Computed values

Compound	Symmetry	Case	Theory	Remark	Result
MgTaPtAu	I-4m2	-	LDA	-	density of electronic states g(E) within roughly 0.4 eV on either side of the Fermi level 0.582 states/eV per atom
Y₅Se₇	C2/m	on the lattice of Y5S7	HSE06	-	density of electronic states g(E) within roughly 0.4 eV on either side of the Fermi level 0.151 states/eV per atom
CrV₂MoN₄	P3m1	P3m1 order with 4% unlike pairs	PBEsol	-	density of electronic states g(E) within roughly 0.4 eV on either side of the Fermi level 0.429 states/eV per atom; E − E(P3m1 order, 9% unlike pairs) -18.38 meV/atom
BaPtPb	P2₁3	on the lattice of BaPtGe	PBEsol	doubtful: the average over energy may be far from the value at the Fermi level itself, and can even change the other way	density of electronic states g(E) within roughly 0.4 eV on either side of the Fermi level 0.373 states/eV per atom
Ca₂CrP₃	P-1	-3% biaxial strain in the (001) plane	r2SCAN	-	density of electronic states g(E) within roughly 0.4 eV on either side of the Fermi level 0.400 states/eV per atom; strain energy per atom 10.01 meV/atom; half-trace of the in-plane stress tensor (compression negative) -2.682 GPa
Ti₃Nb₄N₇	R-3m	at 3 GPa	r2SCAN	-	density of electronic states g(E) within roughly 0.4 eV on either side of the Fermi level 0.437 states/eV per atom
Nb₂MoWSe₈	Pm	+2% biaxial strain in the (001) plane	rSCAN	doubtful: the cells may differ in a second way, such as a distortion that only some of them made, so their differences needn't come from the stated change	density of electronic states g(E) within roughly 0.4 eV on either side of the Fermi level 0.404 states/eV per atom
WPd3	Pm-3m	-	LDA	-	density of electronic states g(E) within roughly 0.4 eV on either side of the Fermi level 1.410 states/eV per atom
SnMo₃S₆Te₂	P3m1	-	r2SCAN+D3(BJ)	-	density of electronic states g(E) within roughly 0.4 eV on either side of the Fermi level 0.099 states/eV per atom
CoAl₆Ge₂	P-62c	-	PBEsol	-	density of electronic states g(E) within roughly 0.4 eV on either side of the Fermi level 0.448 states/eV per atom
VAg2	Cmcm	-	BEEF-vdW	-	density of electronic states g(E) within roughly 0.4 eV on either side of the Fermi level 0.836 states/eV per atom; largest local spin magnetic moment μ_spin 2.270 μB
La₃Ag₂NiGa₂Sn	Cm	-	PBEsol	-	density of electronic states g(E) within roughly 0.4 eV on either side of the Fermi level 0.680 states/eV per atom; ΔE vs. Amm2 order 3.710 meV/atom